First-principles data

r²SCAN+rVV10 with HSE06 band edges gives O on As's site in InGa3As4 in P-43m (in the growth that favours it most) a formation energy for E_F in the middle of the band gap of 1.97 eV.

r²SCAN with HSE06 band edges predicts that interstitial molybdenum (Mo_i) in tetragonal BaMo4O8(PO4)2 in No. 121 (in the growth that favours it most) (remark: further charges may be stable) has a formation energy for E_F in the middle of the band gap of 5.15 eV.

r²SCAN+rVV10 with HSE06 band edges predicts that Li on Cd's site in HgCd2Se3 in Cc (site 4a at 0.0 0.25 0.5, in the growth that favours it most) has a formation energy for E_F in the middle of the band gap of 0.45 eV.

r²SCAN with HSE06 band edges predicts that As on Cu's site in AgCu2AsS4 in I-42m (in the growth that favours it most) (remark: further charges may be stable) has a formation energy for E_F in the middle of the band gap of 2.01 eV.

r²SCAN with HSE06 band edges gives silicon substituting for aluminum (SiAl) in monoclinic AlNbO4 in No. 12 (in the growth that favours it most) (remark: further charges may be stable) a formation energy for E_F in the middle of the band gap of -0.11 eV.

r²SCAN with HSE06 band edges gives Ga on Ag's site in chalcopyrite AgGaS2 in I-42d (in the growth that favours it most) (remark: further charges may be stable) a formation energy for E_F in the middle of the band gap of 1.04 eV.

r²SCAN with HSE06 band edges gives a vacancy on the indium sublattice (VIn) in tetragonal InGaN2 in No. 122 (in equilibrium with the phases into which the crystal would decompose) (remark: further charges may be stable) a formation energy for E_F in the middle of the band gap of 5.87 eV.

r²SCAN with HSE06 band edges gives nitrogen substituting for oxygen (NO) in delafossite CuAlO2 in No. 166 (in the growth that favours it most) (remark: further charges may be stable) a formation energy for E_F in the middle of the band gap of 3.23 eV.